First-principles data

Task: estimate the RPBE-D3//r2SCAN+rVV10 result for trimethyl(pyrrolidino)silane adsorbed on β-Si3N4(0001) with 6.0 NH2 and 6.0 NH per nm² (associative (non-dissociative) adsorption at 0.67 nm⁻²) (remark: not checked against measurements).
Answer: adsorbate binding energy E$_b$ (more negative = stronger binding) -0.70 eV

Q: What does r2SCAN meta-GGA give for an O atom (bonded to 1 In and 3 Zn; 2.91 Å from the defect) at interstitial H (charge -1; as H on metal; nearest metals Zn at 1.7 Å, Zn at 1.7 Å, Zn at 2.6 Å, Zn at 2.6 Å and Zn at 2.7 Å) in amorphous In-Zn oxide (In:Zn = 1:3) (remark: such values missed their lab check; a learned potential made the glass; usually not the lowest form at this charge)?
A: The nuclear quadrupole coupling constant C_Q of ¹⁷O is -2.92 MHz and the quadrupole asymmetry parameter η is 0.25.

Q: What does harmonic transition-state theory on r2SCAN+rVV10//rev-vdW-DF2 give for the reaction Ni(CH2CHCH2)(Cp)* + H* → Ni(Cp)* + CH3CHCH2* on Si-terminated NiSi2(111) (remark: the same calculation in rev-vdW-DF2 missed its lab check on barriers; only an estimate, as no saddle converged)?
A: The log₁₀(k$_1$/s⁻¹), forward step, per site with θ = 1 for each adsorbed reactant, T = 200 °C is -2.9, the log₁₀(k$_1$/s⁻¹), forward step, per site with θ = 1 for each adsorbed reactant, T = 300 °C is 0.0, the log₁₀(k$_1$/s⁻¹), forward step, per site with θ = 1 for each adsorbed reactant, T = 400 °C is 2.0 and the log10 of the reverse rate coefficient in s⁻¹ per surface site at 300 °C, for unit coverages of the reacting species is -10.8.

Q: What does LAK on r2SCAN geometries give for an O atom (bonded to 1 In and 3 Zn at 1.91 to 2.25 Å) in amorphous In-Ga-Zn-O (In:Ga:Zn = 1:1:2) (pristine structure from quench run 6) (remark: such values missed their lab check; a learned potential made the glass)?
A: The nuclear quadrupole coupling constant C_Q of ¹⁷O is 2.72 MHz.

Task: estimate the optB88-vdW//rev-vdW-DF2 result for cyclo[CH(O)CHCHCHCHCH]* → cyclo[CCHCHCH(O)CHCH]* + H* on Mo(110) (remark: not checked against measurements).
Answer: ΔE of reaction with adsorbates at infinite separation 0.11 eV

Q: What does harmonic transition-state theory on rev-vdW-DF2 give for the reaction acac* + HI* → Hacac* + I* on Ru(0001) (Hacac: acetylacetone (enol), acac: acetylacetonate) (remark: this method missed its lab check on barriers; a lower minimum lies just before the saddle)?
A: The log₁₀(k$_1$/s⁻¹), forward step, per site with θ = 1 for each adsorbed reactant, T = 200 °C is 12.9, the log₁₀(k$_1$/s⁻¹), forward step, per site with θ = 1 for each adsorbed reactant, T = 300 °C is 12.7 and the log₁₀(k$_1$/s⁻¹), forward step, per site with θ = 1 for each adsorbed reactant, T = 400 °C is 12.5.

Task: estimate the transition-state theory on HSE06-D3(BJ)//r2SCAN+rVV10 result for MoOCl4 adsorbed on SiOCH model surface of methylated a-SiO$_2$ (2.8 Si-CH$_3$/nm², 1.4 OH/nm²) (cell footprint 1.45 nm², gas pressure set to 10 Pa) (remark: not checked against measurements; one patch of a glass that a learned potential made; the slab may have a lower form).
Answer: common logarithm of the fraction of sites occupied by the intact molecule at equilibrium at 250 °C, disregarding reactions -5.7

Task: estimate the optB88-vdW//rev-vdW-DF2 result for CH$_3$Cl(ads) on the mixed Ni–Si termination of NiSi(010) (unit cell edges b < a < c) (remark: the same calculation in rev-vdW-DF2 missed its lab check).
Answer: adsorption energy ΔE$_{ads}$ (exothermic negative) -0.42 eV and formation energy relative to CH$_4$(g), HCl(g) and H$_2$(g) 0.41 eV

Task: estimate the HSE06-D3(BJ)//r2SCAN+rVV10 result for the reaction O-H* + Hf(NEtMe)4 → O-Hf(NEtMe)3* + HNEtMe (first ligand exchange) on La$_2$O$_3$ (0001) (hexagonal, hydroxylated, 10.0 OH/nm²) (slab model with a 1.20 nm² lateral cell) (remark: r2SCAN+rVV10 missed its lab check on barriers; crowded by its periodic images).
Answer: energy barrier measured from the adsorbed state 0.27 eV, transition-state energy relative to the separated reactants -1.93 eV and activation energy of the reverse reaction starting from the adsorbed products 1.18 eV

Task: estimate the CCSD(T)//ωB97X-D3(BJ) result for the gas-phase electron-impact dissociative ionization CuCl(OH) + e⁻ → Cl⁺ + Cu(OH) + 2e⁻ (remark: not checked against measurements).
Answer: thermodynamic energy threshold E$_{thr}$ at 0 K 15.88 eV

Task: estimate the r2SCAN+rVV10 result for 4H-SiC(0001), with one H on each top Si atom, after adsorbing 4.1 H per nm² (periodic surface cell, 0.98 nm² in area) (remark: a rebuilt layer, which a real surface needn't reach; on the hexagonally stacked one of this polytype's two terraces).
Answer: mean Bader charge before the modification, lifted surface C bonded to 2 H of the added atoms -2.89 e, ⟨q$_{Bader}$⟩ after modification, lifted surface C bonded to 2 added H -0.75 e, average pre-modification C–Si bond distance over the unbroken backbonds of lifted surface C coordinated to 2 added H 1.879 Å and C–Si bond length following modification, averaged over the intact back bonds of raised surface C bonded to 2 added H 1.875 Å

Task: estimate the RPBE + dilute-defect thermodynamics with r2SCAN vibrations result for the Al self-interstitial in cubic Al$_3$Lu (space group Pm$\bar{3}$m) (most stable open-site configuration found, dumbbells excluded) (remark: not checked against measurements).
Answer: log10 of the equilibrium defect concentration per lattice site at 400 °C in the stoichiometric crystal -9.8, log₁₀ of the thermal-equilibrium defect concentration per lattice site at 400 °C for an 0.2 at.% Al excess -8.0 and log₁₀ of the thermal-equilibrium defect concentration per lattice site at 400 °C for an 0.2 at.% Lu excess -12.1

Task: estimate the transition-state theory on rev-vdW-DF2//r2SCAN+rVV10 result for the reaction HfCp(NMe2)3 → C11H22HfN3* + H* (by C-H scission; HfCp(NMe2)3 = (cyclopentadienyl)tris(dimethylamido)hafnium) at a full inhibitor layer of butanoic acid (bound by nPrCOOH → C4H7O* + O* + ½ H2; 4.0 per nm²), less one molecule per cell, on bare W(110) (1.48 nm² cell, gas at 10 Pa) (remark: not checked against measurements; assumes that the H is carried off; with estimated vibrations).
Answer: common logarithm of the net per-site reaction rate in s⁻¹ at 150 °C, competition from other reactions ignored -0.1, common logarithm of the net per-site reaction rate in s⁻¹ at 250 °C, competition from other reactions ignored -1.4 and common logarithm of the net per-site reaction rate in s⁻¹ at 350 °C, competition from other reactions ignored -2.3

Task: estimate the PBEsol ΔSCF on HSE06 geometries result for a Zn atom (bonded to 3 O at 1.86 to 1.94 Å; 3.4 Å from the defect's centre; 1.8 Å into the amorphous InGaZn4O7 from the interface) at an O vacancy with 2 N in place of 2 O beside it (charge +2; 1.2 Å into the amorphous Al2O3 from the interface) in a stack of amorphous Al$_2$O$_3$ film on amorphous InGaZn$_4$O$_7$ (remark: atoms' shifts narrowly missed their lab check; one small model of the interface; includes a wider rearrangement of the stack).
Answer: Zn 2p core-level shift (CLS) referenced to the same atom in the defect-free cell 0.47 eV, Zn 2p chemical shift due to initial-state effects, relative to the same atom in the defect-free system 0.68 eV and final-state component of the Zn 2p CLS vs. the same atom in the defect-free cell -0.21 eV

Q: What does r2SCAN+rVV10 give for a (210) slab in vacuum with 26 cation layers cleaved from bulk rock-salt MgO (space group Fm-3m) (without adsorbed species) (remark: not checked against measurements; the k-mesh can miss a band edge)?
A: The mean ionization potential (IP) of the top and bottom surfaces is 5.61 eV, the χ (mean of both faces) is 1.73 eV and the theoretical E$_{gap}$ (counting any surface states) is 3.88 eV.

Task: estimate the RPBE-D3//r2SCAN+rVV10 result for GaCl$_3$/a-InGaZnO$_4$ with 6.9 surface OH groups per nm² (associative (non-dissociative) adsorption at 0.86 nm⁻²) (remark: not checked against measurements; one small patch, and a learned potential made the glass; counts from the monomer, though the vapour can be largely dimers; the surface is metastable, as it has a lower form; at best metastable, as a reacted form is lower in r2SCAN+rVV10).
Answer: adsorbate binding energy E$_b$ (more negative = stronger binding) -1.69 eV

Q: What does r2SCAN+rVV10 give for a free-standing ZrO$_2$ slab (parent phase: monoclinic P21/c, orientation: (010), cation layers: 6) (27 Å² surface cell, 4 H$_2$O added to each of the top and bottom faces) (remark: not checked against measurements; some molecules are loosely bound and turn easily; sensitive to the arrangement of H)?
A: The magnitude of the vacuum potential step across the slab is 0.02 eV and the ionisation energy minus that of the adsorbate-free film (taken from the bulk valence band edge, mean of both sides) is -1.22 eV.

Task: estimate the r2SCAN meta-GGA result for Pt on a lattice site in Si (energetically preferred configuration in each charge state) (remark: the spin is unsure).
Answer: E(+/0) - E$_{VBM}$ 0.23 eV, pressure dependence of the (+1/0) level above E$_V$, d(E$_T$ − E$_V$)/dP -3 meV/GPa and pressure dependence of the (+1/0) level depth below E$_C$, d(E$_C$ − E$_T$)/dP -14 meV/GPa
Experimentally, Si (Fd-3m) has a defect level above the valence band of 0.32 eV (for Pt, deep donor).

Q: What does rev-vdW-DF2//r2SCAN+rVV10 give for the reaction O-H* + HfCl4 → O-HfCl3* + HCl at a full inhibitor layer of butylphosphonic acid (bound by BuPO3H2 + OH* → PC4H10O3* + H2O; 3.4 per nm²), less one molecule per cell, on native oxide of molybdenum, modeled as amorphous MoO$_3$ with 4.1 OH per nm² (1.46 nm² of surface per supercell) (remark: not checked against measurements; a structure isn't fully relaxed; one patch of a glass that a learned potential made; the reference layer relaxed to a lower form)?
A: The reaction energy from the separated reactants to the separated products is -0.94 eV.

Task: estimate the LAK on r2SCAN geometries result for an O atom (bonded to 3 In and 1 Zn; 3.59 Å from the defect) at an O vacancy (charge 0; the missing O was bonded to 2 In and 2 Zn; nearest metals Zn at 1.6 Å, Zn at 1.9 Å, In at 2.1 Å, In at 2.5 Å and Ga at 3.4 Å) in amorphous In-Ga-Zn oxide (In:Ga:Zn = 2:1:1) (remark: such values missed their lab check; a learned potential made the glass).
Answer: nuclear quadrupole coupling constant C_Q of ¹⁷O 3.48 MHz

Q: What does HISS give for interstitial F in amorphous In-Ga-Zn oxide (In:Ga:Zn = 4:1:1) (at a site where it rests at charge -1 as a fluoride ion, with F bonded to In at 2.11 Å, In at 2.18 Å, Fermi level at the conduction band minimum, against ½F2) (remark: a learned potential made the glass; not checked against measurements; one site in one model)?
A: The charged-state formation energy (q = -1) is -3.94 eV.

Task: estimate the ωB97M-V without VV10//ωB97X-D3(BJ) result for gaseous HNEt2 (name: diethylamine).
Answer: permanent dipole moment (PDM) 0.91 D and orientationally averaged static electronic polarizability 9.52 Å³

Task: estimate the LAK on r2SCAN geometries result for an O atom (bonded to 3 Ga; 2.68 Å from the defect) at an O vacancy (charge +2; the missing O was bonded to 3 Ga; nearest metals Ga at 2.2 Å, Ga at 2.3 Å, Ga at 2.7 Å, Ga at 3.3 Å and Ga at 3.8 Å) in Ga$_2$O$_3$ in the amorphous state (remark: such values missed their lab check; a learned potential made the glass).
Answer: nuclear quadrupole coupling constant C_Q of ¹⁷O 5.10 MHz

Q: What does r2SCAN molecular dynamics give for the recoil ejection of O from the surface of fluorinated monoclinic HfO2(001), with 7.6 bridging F per nm² (outward normal impulse on the oxygen atom, bound to the surface via 2 hafnium neighbors and recessed 0.21 Å from the highest atom, 1.06 nm² simulation cell at 0 K) (remark: not checked against measurements)?
A: The estimated residual outward kinetic energy of O after escape, for a recoil energy of 10.74 eV is 0.41 eV and the estimated residual outward kinetic energy of O after escape, for a recoil energy of 14.01 eV is 3.81 eV.

Task: estimate the r2SCAN+rVV10 result for perovskite-type BaSnO$_3$ ((001) film, +2% epitaxial strain, P4/mmm structure, pseudocubic cell with a ≤ b) (remark: this method missed its lab check; r2SCAN+rVV10 missed a lab check of how strain shifts anatase's soft mode).
Answer: soft-mode wavenumber along a 124 cm⁻¹, soft-mode frequency (E ∥ b) 124 cm⁻¹, soft-mode wavenumber along c 126 cm⁻¹, a-axis soft-mode contribution normalized to the a-axis ionic dielectric constant 0.39, Δε$_{soft}$/ε$_{ion}$ along b 0.39 and soft-mode dielectric strength normalised to the sum over all polar phonons (E ∥ c) 0.41

Task: estimate the r2SCAN meta-GGA result for amorphous tin zinc oxide (Sn:Zn = 1:2 in atomic ratio) with interstitial hydrogen (q = -1, hydroxyl with O–Zn = 1.95 Å and O–Sn = 2.31 Å, next O at 2.39 Å from H) (remark: a learned potential made the glass; this method's wavenumbers just missed their lab check).
Answer: ν_O-H (harmonic) 3742 cm⁻¹, O–H distance 0.965 Å and Q$_B$(H) 0.57 e

Task: estimate the r2SCAN+rVV10 on rescaled rev-vdW-DF2 geometries result for F in place of one N atom 2.1 Å below the TiN(100) surface (remark: the same calculation in rev-vdW-DF2 missed its lab check on pure metals; magnetic, but relaxed without spin).
Answer: substitution energy (F taken from gaseous HF minus ½ H2, N returned to gaseous NH3 minus 3/2 H2) 2.41 eV and seg. energy (ref. like site at depth 4.3 Å, negative favors this site) 0.68 eV

Task: estimate the r2SCAN+rVV10 result for a (110) superlattice of perovskite SrTiO3 and LaAlO3 (1 and 1 cation planes in turn, stress-free, space group Pmma) (remark: not checked against measurements).
Answer: ECoN(La) 11.2, largest deviation of La from its ideal lattice site 0.03 Å, average distance from Al to its bonded neighbors 1.915 Å, shortest Al bond length 1.905 Å, ECoN(Al) 6 and largest deviation of Al from its ideal lattice site 0.00 Å

Task: estimate the r2SCAN+rVV10 result for isopropoxodimethylaluminium adsorbed on a full inhibitor layer of bis(dimethylamino)dimethylsilane (bound by SiMe2(NMe2)2 + H* → SiC4H12N* + C2H7N; 1.8 per nm²), less one molecule per cell, on amorphous Al$_2$O$_3$ with 7.2×10¹⁴ OH/cm² (1.11 nm² of surface per supercell) (remark: one patch of a glass that a learned potential made; the slab has a lower form).
Answer: closest Al···O contact, Al of the molecule to O of the surface 1.89 Å, closest O···Al contact, O of the molecule to Al of the surface 1.88 Å, Al height of the precursor above the pristine layer's top heavy atom -1.7 Å and net charge of the adsorbed molecule by Bader charge analysis 0.01 e

Q: What does r2SCAN meta-GGA give for an O atom (neighbours Ga at 1.84 Å (which has 5 O), Zn at 1.91 Å (4 O), In at 2.13 Å (5 O); 2.62 Å from the defect) at interstitial H (charge -1; as H on metal; nearest metals Zn at 1.8 Å, In at 1.9 Å, Zn at 2.4 Å, In at 3.3 Å and Zn at 3.4 Å) in amorphous In-Ga-Zn oxide (In:Ga:Zn = 2:1:2) (remark: not checked against measurements; a learned potential made the glass; usually not the lowest form at this charge; without the cell's charged background, about 0.2 eV higher per unit of positive charge; with the core hole its sign may differ)?
A: The O 1s binding energy shift in the initial-state approximation, relative to the O mean in the pristine film is -0.70 eV and the initial-state O 1s core-level binding energy shift relative to the same atom in the defect-free structure is -0.61 eV.

Q: What does scalar-relativistic MP2 give for an isolated Ne⁰–Ga⁰ atom pair (head-on impact, CM-frame energies, lowest electronic state obtained) (remark: not checked against measurements)?
A: The apsis of the collision at 3000 eV is 0.2782 Å.

Q: What does r2SCAN+rVV10 give for one HCl molecule in hydrogenated amorphous silicon carbide (a-SiC:H, 42 at.% H, Si$_{40}$C$_{44}$H$_{60}$ cell) (at one cell's bottleneck, in a ring of 10 Si and 10 C atoms, centred 1.63 Å from the nearest atom of the undisturbed glass, closest contact H to H 1.46 Å, at the transition state) (remark: the glass is a bond-switching model; for the intact gas, which may also react with the glass)?
A: The q$_{Bader}$(molecule) is -0.07 e, the intramolecular bond distance is 1.317 Å, the max. atomic displ. (host atoms) is 1.24 Å and the glass strain energy is 1.42 eV.